DFT results

Task: estimate the rev-vdW-DF2 result for the Si-terminated ZrSi2(021) slab with one Hf atom substituted for Si in its uppermost atomic plane (axes labelled so that c < a < b).
Answer: height of Hf above the clean surface's top atoms 0.41 Å, displacement of Hf from the lattice site 0.48 Å, distance from Hf to the nearest Si 2.62 Å, distance from Hf to the nearest Zr 3.00 Å, Bader charge of Hf 0.34 e and largest displacement of a host atom 0.17 Å

Q: What does rev-vdW-DF2//r²SCAN+rVV10 give for the reaction Al(C2H5)2* + F* → Al vacancy + AlF(C2H5)2(g) at a top Al atom (originally bonded to 6 F) on α-AlF3(01-12) at its sixfold site (1.92 nm² cell) (remark: not checked against measurements; a state may be metastable)?
A: The desorption energy of the etch product is 3.28 eV.

Q: What does LAK on r²SCAN geometries give for an O atom (bonded to 3 Ga; 3.37 Å from the defect) at an O vacancy (charge 0; the missing O was bonded to 3 Ga; nearest metals Ga at 1.4 Å, Ga at 1.7 Å, Ga at 2.3 Å, Ga at 3.3 Å and Ga at 3.4 Å) in a-Ga2O3 (remark: such values missed their lab check; a learned potential made the glass; includes a lasting rearrangement of the glass)?
A: The quadrupole coupling C_Q of ¹⁷O is 5.29 MHz.

Task: estimate the B3LYP-D4/C-PCM result for Ge(GeH3)2(OH)-GeH3 as a germanium cluster model, Ge-Ge bond oxidized by H2O2(aq) with NH3(aq) (stepwise oxidation mechanism, with 3 additional explicit waters, etchant as a preformed complex at 1 M) (remark: this method missed its lab check; ωB97M-V's barriers for Ge and SiGe are far above those from measured etch rates).
Answer: Gibbs energy rise at 25 °C (between the two points that set ωB97M-V's barrier) 96.1 kJ/mol

Q: What does r²SCAN on HSE06 geometries give for a defect pair of an arsenic substitutional and a selenium substitutional (As_Si–Se_Si) in c-elemental silicon (charge 0, spin 1/2, about C3v symmetry, nucleus: Se with 3 Si at 2.41 Å, part of the defect, 2.41 Å from the atom with the most spin) (remark: probably depends on the cell's size)?
A: The net spin on the atom (in its Voronoi cell) is 0.017 electrons.

Task: estimate the r²SCAN ΔSCF on r²SCAN+rVV10 geometries result for an N atom (bonded to 2 N, and to Co of the surface) of intact adsorbed benzotriazole on bare CoSi2(111), ending in a Si-Co-Si trilayer (coverage 0.91 per nm²) (remark: not checked against measurements).
Answer: core-level N 1s binding-energy shift (relative to N bonded to 2 N in gaseous benzotriazole, after adding the adsorbate-free surface's work function) -0.33 eV, initial-state part of the N 1s shift (relative to N bonded to 2 N in gaseous benzotriazole, after adding the adsorbate-free surface's work function) 3.43 eV and final-state (screening) part of the N 1s shift (relative to N bonded to 2 N in gaseous benzotriazole, after adding the adsorbate-free surface's work function) -3.76 eV

Task: estimate the DFT (PBEsol) result for 2D triangular Co clusters (N = 10 atoms) adsorbed on the (0001) facet of hexagonal cobalt metal (space group P63/mmc, No. 194) (one enclosed by square-microfacet (A) steps and the other by triangular-microfacet (B) steps, both one atom high on bulk lattice sites, without reconstruction, 6×6 slab supercell) (remark: not checked against measurements; includes the corners and the periodic images).
Answer: energy of the A-step island minus the B-step island's 508 meV and energy of the A-step island minus the B-step island's (per atomic spacing of perimeter) 37.8 meV

Task: estimate the r²SCAN+rVV10 on rescaled r²SCAN geometries result for interstitial sulfur (S_i) in cubic cobalt monosilicide (space group P213, No. 198) (ground-state site, S source gas: S2) (remark: not checked against measurements; the small cell strains the interstitial, raising its energy).
Answer: solution energy (without zero-point energy) 6.31 eV and solution energy (with zero-point energy from r2SCAN) 6.38 eV

Q: What does rev-vdW-DF2 give for an ordered monolayer of the amine C4H11N (R-NH2 → RNH2*, R = butyl) on bare monoclinic ZrO2(001) (2.48 molecules per nm², 2 per cell) (remark: not checked against measurements; the surface may rebuild to a lower form; includes a rearrangement of the surface)?
A: The reaction energy per molecule (from the uncoated surface and the gas, negative if favourable) is -1.86 eV and the reaction energy per area (from the uncoated surface and the gas, negative if favourable) is -4.6 eV/nm².

Q: What does r2SCAN meta-GGA give for Mg on Si's site next to interstitial F in 4H-SiC (space group P63mc) (on the hexagonal site of Si, net spin 0 μB at charge -1 and 1 μB at charge -2, in a metastable form at charge -1) (remark: a lower electronic state was found; one charge is never the lowest (negative U); one vibration describes it poorly; from an extrapolated curve; such values missed their lab check)?
A: The Huang Rhys factor (charge -2, from the geometry of charge -1) is 120.

Q: What does HSE06 on r²SCAN geometries give for a Ga atom (bonded to 4 O at 1.83 to 1.90 Å) (the highest in coupling of 3 such) in gallium zinc oxide (amorphous, 5 Ga per 1 Zn) (sample 7, generated by quenching, no defect introduced) (remark: such values missed their lab check; a learned potential made the glass)?
A: The quadrupole coupling C_Q of ⁷¹Ga is 20.4 MHz.

Q: What does LAK on r²SCAN geometries give for an In atom (neighbours O at 2.09, 2.11, 2.17 and 2.21 Å; H at 1.86 Å; nearest metal Ga at 3.40 Å; 1.86 Å from the defect) at an O vacancy with one H 2.6 Å away (charge 0; as H on metal; the missing O was bonded to 2 In and 1 Ga; the metals nearest to the vacant site are Ga at 1.9 Å, In at 2.3 Å, In at 2.3 Å, Ga at 3.0 Å and In at 3.4 Å) in amorphous In-Ga oxide (In:Ga = 3:1) (remark: a learned potential made the glass; this form is never the stable one in HSE06)?
A: The net s spin on the atom (in its PAW sphere) is -0.006 electrons, the net p spin on the atom (in its PAW sphere) is -0.001 electrons and the net d spin on the atom (in its PAW sphere) is 0.006 electrons.

Q: What does ωB97X-D3(BJ) give for the reactant complex of the gas-phase ligand exchange GaH2(CH3) + BH3 → GaH3 + BH2CH3 (singlet)?
A: The Ga-C distance (bond that the reaction breaks) is 1.95 Å, the Ga-C Mayer bond order (bond that the reaction breaks) is 1.09, the B-H distance (bond that the reaction breaks) is 1.29 Å, the B-H Mayer bond order (bond that the reaction breaks) is 0.53, the Ga-H distance (bond that the reaction forms) is 1.79 Å and the Ga-H Mayer bond order (bond that the reaction forms) is 0.42.

Task: estimate the DD-PBE0 on HSE06 geometries result for Al on Si's site next to S on O's site in α-quartz SiO2 (space group P3221) (charge 0, spin 1/2, about C1 symmetry).
Answer: net spin on all the Al atoms -0.01 electrons, net spin on all the O atoms 0.13 electrons, net spin on all the S atoms 0.87 electrons and net spin on all the Si atoms 0.01 electrons

Task: estimate the r²SCAN+rVV10 result for rock salt GaN with Zn on 25% of the cation sites and Mo on 8.33% of the cation sites (stress-free, one quasi-random Ga32Zn12Mo4N48 cell).
Answer: effective coordination number of N 5.4 and mean bond length of N 2.102 Å

Q: What does RPBE on r²SCAN geometries give for vacancy-assisted indium migration in hexagonal niobium(III) nitride (space group P-6m2, No. 187) (Nb-substitutional, in a pair with V_Nb, rich limits at Δμi = 0 or zero vacancy formation energy, whichever is reached first, without other compounds) (remark: the same calculation in r2SCAN missed its lab check; diffusion in real samples may be far faster)?
A: The activation energy of diffusion with equilibrium vacancies (Nb-rich) is 5.55 eV and the activation energy of diffusion with equilibrium vacancies (N-rich) is 3.64 eV.

Q: What does HSE06 hybrid DFT give for a near-interface Ge dangling bond (back-bonds to 2 Ge, 1 O) with its Ge replaced by Al, GeO2 on Ge(001) (in the germanium, 0.8 Å away from interface 1) (remark: one site in one model; one charge is only metastable; the defect moves or rebonds away from this site; a nearby site is lower; a lower state of another sort isn't counted; this method missed its lab check)?
A: The transition level above valence band of Ge (0/-1) is -0.26 eV.

Q: What does ωB97X-D3(BJ) give for the transition state of the gas-phase oxidative addition Ir(Me-amd)(CO)2 + CH3CH2I → Ir(Me-amd)(C2H5)I(CO)2 (singlet path; Me-amd: N,N'-dimethylacetamidinate)?
A: The magnitude of the imaginary frequency is 470 cm-1 and the total Hirshfeld charge on the first reactant's atoms is -0.04 e.

Q: What does r²SCAN on HSE06 geometries give for Ga on Mg's site next to interstitial H in MgO (space group Fm-3m) (charge -1, spin 1/2, about C3v symmetry, nucleus: O with 5 Mg at 1.94 to 2.24 Å and 1 H at 2.08 Å, 2.29 Å from the atom with the most spin, mean of 3 alike) (remark: this charge is never the stable one; in a test radical the isotropic part was over 25% off the all-electron value)?
A: The isotropic ¹⁷O hyperfine coupling a is -15.2 MHz and the axial ¹⁷O hyperfine coupling b (A∥ = a + 2b) is -5.08 MHz.

Q: What does r²SCAN+rVV10//rev-vdW-DF2 give for TiCpCl3 adsorbed on Al-terminated Al3Ti(110) precovered with 17.1 Al per nm² (periodic surface cell of 1.4 square nanometres) (remark: the same calculation in rev-vdW-DF2 missed its lab check on clean surfaces)?
A: The adsorption energy (negative if bound) is -0.87 eV.

Q: What does r²SCAN+rVV10 give for the band of the symmetric N-H stretch of hydrogen-bonded NH2 bonded to Hf and Si (one mode per cell) at the reacting site after the step N-H* + HfCl4 → N-HfCl3* + HCl on β-Si3N4(0001) with 6.0 NH2/nm² and 6.0 NH/nm² (slab model with a cell area of 1.5 nm²) (remark: such values missed their lab check in r2SCAN+rVV10; the product may have lower forms; rough for a hydrogen-bonded group)?
A: The anharmonic wavenumber (Morse estimate) is 3209 cm-1.

Q: What does HSE06-D3(BJ) on r²SCAN+rVV10 geometries give for a SnSSe (Se-Sn-S from the bottom) on SnSe2 bilayer sliding from AbC AcB to AbC BaC stacking (stacking written from the bottom layer up, anion sites capitalized, lattice mismatch fully accommodated by strain) (remark: not checked against measurements)?
A: The change in the electrostatic potential step (vacuum above minus below) is -16.3 mV and the switchable 2D polarization (half the magnitude of the change in the vertical dipole per area) is 0.072 pC/m.

Task: estimate the optB86b-vdW on r²SCAN geometries result for vacancy-assisted sodium migration in hexagonal AlTi2N (space group P63/mmc, No. 194) (occupying the Al lattice site, associated with a missing Al atom) (remark: the same calculation in r2SCAN missed its lab check; diffusion in real samples may be far faster).
Answer: activation energy of diffusion with equilibrium vacancies (against bulk Al) 3.88 eV

Task: estimate the r2SCAN meta-GGA result for a defect pair of an arsenic substitutional and interstitial carbon (As_C–C_i) in cubic carbon (space group Fd-3m, No. 227) (charge +2, C1 but nearly Cs symmetry, local vibrational mode: the 2nd highest of 3 found about its light atoms).
Answer: harmonic wavenumber 1649 cm-1, harmonic wavenumber (¹³C in place of ¹²C at the defect's C) 1619 cm-1 and harmonic wavenumber (¹³C in place of ¹²C at a C 1.35 Å from the defect's C) 1631 cm-1

Q: What does r2SCAN meta-GGA give for Na-for-Mo substitution in amorphous MoN (averaged over sites) (remark: not checked against measurements; a learned potential made the glass)?
A: The substitution energy (against bulk Na and bulk Mo) is 1.01 eV.

Q: What does DD-RSH-CAM give for substitutional lead on the aluminum site (Pb_Al) in cubic ordered Ga0.875Al0.125As (space group F-43m, No. 216) (alloy with ordered site occupancies) (remark: this method missed its lab check on levels)?
A: The emission width at 300 K (hole capture at charge 0) is 0.22 eV.

Task: estimate the optB88-vdW//rev-vdW-DF2 result for the reaction Ru(EtCp)2* → Ru(EtCp)* + (EtCp)* on Al-terminated RuAl(100) precovered with 6.2 CH3 per nm² (1.61 nm² cell) (remark: the same calculation in rev-vdW-DF2 missed its lab check on clean surfaces' barriers; only an estimate, as no saddle converged).
Answer: activation barrier from the adsorbed reactant 2.66 eV and energy of the transition state relative to the gas-phase reactant 1.65 eV

Task: estimate the r2SCAN meta-GGA result for an O atom (bonded to 1 In and 2 Ga at 1.82 to 2.17 Å) in amorphous In-Ga oxide (In:Ga = 1:2) (defect-free, quenched sample 8) (remark: such values missed their lab check; a learned potential made the glass).
Answer: quadrupole coupling C_Q of ¹⁷O 6.13 MHz and field-gradient asymmetry η 0.03

Q: What does rev-vdW-DF2 give for the reaction Al(C2H5)2(dmap)* → Al(C2H5)(dmap)* + C2H5* on Al/Cu-terminated η2-CuAl(001) (axes b < c < a) (dmap: 1-dimethylamino-2-propoxide) (remark: the barrier may be too low, as DFT didn't follow the whole path; the barrier may be far too high, as the path may not begin at the reactant's lowest pose)?
A: The Al-C distance in the transition state (breaking bond) is 2.59 Å, the magnitude of the transition state's imaginary frequency (rigid slab) is 36 cm-1, the net Bader charge on the adsorbate in the transition state is -0.45 e and the zero-point correction to the forward barrier is -0.02 eV.

Q: What does ωB97X-D3(BJ) give for the gas-phase addition Ir(Me-amd)(CO)2 + N2H4 = Ir(Me-amd)(NH2)2(CO)2 (Me-amd: N,N'-dimethylacetamidinate)?
A: The Hirshfeld charge on the Ir in the first reactant is 0.06 e, the N-N distance (reacting bond in the second reactant) is 1.42 Å, the N-N Mayer bond order (reacting bond in the second reactant) is 1.08 and the Hirshfeld charge on the N at the reaction site in the second reactant is -0.23 e.

Q: What does DFT-LDA give for Mg-doped antipolar orthorhombic Pbca Hf0.5Zr0.5O2 with 6.25% Mg on the cation sites and 3.12% charge-compensating O vacancies on the O sites (+2% biaxial strain relative to the polar phase's (111) plane, lowest-energy orientation for this phase, one Hf15Zr15Mg2O62 SQS cell) (remark: not checked against measurements)?
A: The energy relative to the polar Pca21 film is -6.2 meV per formula unit.

Task: estimate the r2SCAN meta-GGA result for BAs (F-43m) with Te on 3.12% of the As sites (1.1×10²¹ cm⁻³) (periodic array of neutral dopants, at the undoped r2SCAN lattice, no spin-orbit coupling) (remark: not checked against measurements).
Answer: shift of the valence band edge on doping (aligned at the host's cores) -0.054 eV, spectral weight kept by the valence band edge 100 %, share of the valence band edge on Te 2.0 %, shift of the conduction band edge on doping (aligned at the host's cores) -0.096 eV, spectral weight kept by the conduction band edge 99 % and share of the conduction band edge on Te 6.8 %